DFT results

Formula & System & Functional & Remark & Result \\
\hline
amorphous In-Ga-Zn-O (In:Ga:Zn = 1:2:1) & O atom (neighbours Ga at 1.87 Å (which has 4 O), Ga at 1.92 Å (3 O), Zn at 2.02 Å (4 O), In at 2.31 Å (6 O); 3.04 Å from the defect) at interstitial H (charge -1; as H on metal; nearest metals Ga at 1.5 Å, Zn at 2.3 Å, Ga at 3.1 Å, Ga at 3.2 Å and Ga at 3.2 Å) & HSE06 on r²SCAN geometries & such values missed their lab check; a learned potential made the glass; usually not the lowest form at this charge & ¹⁷O C_Q 2.33 MHz; η_Q 0.14 \\
amorphous Ga-Zn oxide (Ga:Zn = 2:1) & O atom (bonded to 2 Ga and 1 Zn at 1.85 to 2.02 Å), defect-free, quenched sample 4 & LAK on r²SCAN geometries & such values missed their lab check; a learned potential made the glass & ¹⁷O C_Q 4.50 MHz \\
amorphous In-Ga oxide (In:Ga = 1:2) & O atom (bonded to 2 In and 2 Ga; to 2 In and 1 Ga without the defect; 2.43 Å from the defect) at an O vacancy holding one H (charge +1; as H on metal; the missing O was bonded to 1 In and 3 Ga; nearest metals Ga at 1.9 Å, Ga at 1.9 Å, Ga at 2.4 Å, In at 2.7 Å and Ga at 3.2 Å) & HSE06 on r²SCAN geometries & such values missed their lab check; a learned potential made the glass; the sign means little, as η is near 1 & ¹⁷O C_Q -2.70 MHz \\
amorphous In-Ga oxide (In:Ga = 2:1) & O atom (bonded to 4 In; 3.71 Å from the defect) at an O vacancy (charge +2; the missing O was bonded to 2 In and 1 Ga; nearest metals Ga at 1.9 Å, In at 2.5 Å, In at 2.8 Å, In at 3.2 Å and In at 3.6 Å) & HSE06 on r²SCAN geometries & such values missed their lab check; a learned potential made the glass; includes a lasting rearrangement of the glass & ¹⁷O C_Q 2.42 MHz \\
amorphous In-Ga-Zn-O (In:Ga:Zn = 1:4:1) & O atom (bonded to 3 Ga; 3.55 Å from the defect) at an O vacancy holding one H (charge +1; as H on metal; the missing O was bonded to 2 Ga and 1 Zn; nearest metals Ga at 1.7 Å, Ga at 2.2 Å, Zn at 2.7 Å, Ga at 2.9 Å and Ga at 3.5 Å) & HSE06 on r²SCAN geometries & such values missed their lab check; a learned potential made the glass & ¹⁷O C_Q 6.11 MHz \\
Ga-Zn-O in the amorphous phase (Ga:Zn at. ratio 1:1) & O atom (bonded to 2 Ga and 1 Zn at 1.86 to 1.93 Å), non-defective cell, melt-quench realization 7 & r²SCAN with semicore states & such values missed their lab check; a learned potential made the glass & ¹⁷O C_Q 4.94 MHz \\
Ga-Zn-O in the amorphous phase (Ga:Zn at. ratio 5:1) & O atom (bonded to 2 Ga and 1 Zn; 2.73 Å from the defect) at an O vacancy (charge 0; the missing O was bonded to 2 Ga and 1 Zn; nearest metals Zn at 1.6 Å, Ga at 1.7 Å, Ga at 1.7 Å, Ga at 3.2 Å and Ga at 3.7 Å) & HSE06 on r²SCAN geometries & such values missed their lab check; a learned potential made the glass & ¹⁷O C_Q 5.48 MHz \\
amorphous In-Ga-Zn-O (In:Ga:Zn = 2:1:3) & O atom (bonded to 1 In, 1 Ga and 1 Zn; to 1 In, 1 Ga and 2 Zn without the defect; 2.55 Å from the defect) at an O vacancy (charge 0; the missing O was bonded to 2 In, 1 Ga and 1 Zn; nearest metals In at 2.3 Å, In at 2.4 Å, Zn at 2.5 Å, Ga at 3.0 Å and Zn at 3.2 Å) & HSE06 on r²SCAN geometries & such values missed their lab check; a learned potential made the glass & ¹⁷O C_Q 6.19 MHz \\
amorphous In-Ga-Zn-O (In:Ga:Zn = 1:3:2) & O atom (bonded to 2 Ga and 2 Zn; to 1 Ga and 2 Zn without the defect; 3.88 Å from the defect) at interstitial H (charge -1; as a hydroxyl; nearest metals Ga at 2.5 Å, Zn at 2.5 Å, Zn at 2.6 Å, Ga at 2.7 Å and In at 2.9 Å) & DFT (r2SCAN) & such values missed their lab check; a learned potential made the glass; metals trap two of the electrons, and in HSE06 such forms are almost never as stable as charge +1; includes a lasting rearrangement of the glass & ¹⁷O C_Q 2.85 MHz; η_Q 0.78 \\
underdense amorphous InGaZnO4 of density 5.24 g/cm³ & O atom (bonded to 1 Ga and 3 Zn; 3.05 Å from the defect) at an O vacancy holding one H (charge -1; as H on metal; the missing O was bonded to 1 In, 1 Ga and 1 Zn; nearest metals Ga at 1.5 Å, Zn at 1.7 Å, In at 2.3 Å, Zn at 3.0 Å and Zn at 3.3 Å) & DFT (r2SCAN) & such values missed their lab check; a learned potential made the glass; it may ionize in a larger cell; metals trap two of the electrons, and in HSE06 such forms are almost never as stable as charge +1 & ¹⁷O C_Q 2.75 MHz; η_Q 0.63 \\
amorphous Ga-Zn oxide (Ga:Zn = 1:5) & O atom (bonded to 4 Zn; to 5 Zn without the defect; 1.98 Å from the defect) at an O vacancy (charge +2; the missing O was bonded to 4 Zn; nearest metals Zn at 2.0 Å, Zn at 2.2 Å, Zn at 2.6 Å, Zn at 2.9 Å and Zn at 3.3 Å) & LAK on r²SCAN geometries & such values missed their lab check; a learned potential made the glass & ¹⁷O C_Q 2.07 MHz \\
amorphous In-Ga-Zn oxide (In:Ga:Zn = 2:3:1) & O atom (bonded to 2 In and 2 Ga; to 1 In and 2 Ga without the defect; 2.95 Å from the defect) at interstitial H (charge -1; as a hydroxyl; nearest metals In at 2.6 Å, Ga at 2.8 Å, In at 2.9 Å, Ga at 3.0 Å and In at 3.1 Å) & LAK on r²SCAN geometries & such values missed their lab check; a learned potential made the glass; metals trap two of the electrons, and in HSE06 such forms are almost never as stable as charge +1; includes a lasting rearrangement of the glass & ¹⁷O C_Q 2.92 MHz \\
amorphous In-Zn oxide (In:Zn = 1:5) & O atom (bonded to 3 Zn; 2.91 Å from the defect) at interstitial H (charge -1; as H on metal; nearest metals Zn at 1.7 Å, Zn at 1.7 Å, Zn at 2.1 Å, Zn at 2.6 Å and In at 3.1 Å) & HSE06 on r²SCAN geometries & such values missed their lab check; a learned potential made the glass; usually not the lowest form at this charge & ¹⁷O C_Q 4.80 MHz \\
amorphous Ga2O3 & O atom (bonded to 3 Ga; 2.24 Å from the defect) at an O vacancy (charge +2; the missing O was bonded to 3 Ga; nearest metals Ga at 1.7 Å, Ga at 2.1 Å, Ga at 2.8 Å, Ga at 3.1 Å and Ga at 3.6 Å) & HSE06 on r²SCAN geometries & such values missed their lab check; a learned potential made the glass; includes a lasting rearrangement of the glass; the sign means little, as η is near 1 & ¹⁷O C_Q -3.80 MHz \\
In-Ga-O in the amorphous phase (In:Ga at. ratio 3:1) & O atom (bonded to 4 In at 2.10 to 2.46 Å), non-defective cell, melt-quench realization 5 & r²SCAN with semicore states & such values missed their lab check; a learned potential made the glass & ¹⁷O C_Q -2.12 MHz \\
amorphous In-Ga-Zn-O (In:Ga:Zn = 5:1:6) & O atom (bonded to 2 In and 2 Zn; 3.87 Å from the defect) at interstitial H (charge -1; as a hydroxyl; nearest metals Zn at 2.5 Å, Zn at 2.6 Å, Ga at 2.6 Å, Zn at 2.7 Å and Zn at 3.0 Å) & HSE06 on r²SCAN geometries & such values missed their lab check; a learned potential made the glass; it may ionize in a larger cell; metals trap two of the electrons, and in HSE06 such forms are almost never as stable as charge +1; includes a lasting rearrangement of the glass; the sign means little, as η is near 1 & ¹⁷O C_Q -2.95 MHz \\
amorphous In-Ga-Zn-O (In:Ga:Zn = 3:2:1) & O atom (bonded to 4 In; 2.39 Å from the defect) at an O vacancy (charge +2; the missing O was bonded to 3 In; nearest metals In at 2.0 Å, In at 2.3 Å, In at 2.4 Å, Ga at 3.1 Å and Ga at 3.4 Å) & LAK on r²SCAN geometries & such values missed their lab check; a learned potential made the glass & ¹⁷O C_Q 3.67 MHz \\
amorphous In-Ga oxide (In:Ga = 1:5) & O atom (bonded to 3 Ga; 2.71 Å from the defect) at an O vacancy (charge 0; the missing O was bonded to 3 Ga; nearest metals Ga at 1.7 Å, Ga at 2.2 Å, Ga at 2.2 Å, Ga at 3.4 Å and Ga at 3.5 Å) & DFT (r2SCAN) & such values missed their lab check; a learned potential made the glass; includes a lasting rearrangement of the glass & ¹⁷O C_Q 5.45 MHz; η_Q 0.42 \\
In-Zn-O in the amorphous phase (In:Zn at. ratio 1:2) & O atom (bonded to 2 In and 2 Zn at 2.04 to 2.21 Å), non-defective cell, melt-quench realization 4 & LAK on r²SCAN geometries & such values missed their lab check; a learned potential made the glass & ¹⁷O C_Q 1.72 MHz \\
In-Zn-O in the amorphous phase (In:Zn at. ratio 5:1) & O atom (bonded to 3 In and 1 Zn; 2.47 Å from the defect) at an O vacancy holding one H (charge +1; as H on metal; the missing O was bonded to 3 In; nearest metals In at 2.0 Å, In at 2.0 Å, In at 2.2 Å, Zn at 3.3 Å and In at 3.6 Å) & DFT (r2SCAN) & such values missed their lab check; a learned potential made the glass & ¹⁷O C_Q -2.61 MHz; η_Q 0.25 \\
amorphous In-Ga-Zn-O (In:Ga:Zn = 4:1:1) & O atom (bonded to 3 In; 3.33 Å from the defect) at interstitial H (charge -1; as H on metal; nearest metals Zn at 1.6 Å, In at 1.9 Å, Ga at 2.8 Å, In at 2.9 Å and Ga at 3.0 Å) & HSE06 on r²SCAN geometries & such values missed their lab check; a learned potential made the glass; usually not the lowest form at this charge; includes a lasting rearrangement of the glass & ¹⁷O C_Q 3.74 MHz \\
In-Zn-O in the amorphous phase (In:Zn at. ratio 2:1) & O atom (bonded to 2 In and 2 Zn; 3.14 Å from the defect) at an O vacancy holding one H (charge +1; as H on metal; the missing O was bonded to 4 In; nearest metals In at 1.9 Å, In at 2.1 Å, In at 2.4 Å, In at 2.6 Å and In at 3.3 Å) & LAK on r²SCAN geometries & such values missed their lab check; a learned potential made the glass & ¹⁷O C_Q 2.16 MHz \\